When a surface Zr atom (bonded to 6 O, and to C of the adsorbate; 1.6 Å below the adsorbate-free surface's top heavy atom) beside intact adsorbed Ru(EtCp)2 on surface-hydroxylated m-ZrO$_2$($\bar{1}$11) (4.5 OH_br/nm²) (0.75 nm⁻² coverage) is calculated with HSE06 ΔSCF on r2SCAN+rVV10 geometries (remark: its lab check passed, but had no case like this; less sure for a transition metal in a compound), the ΔBE(Zr 3d5/2) vs. the substrate peak is -0.22 eV.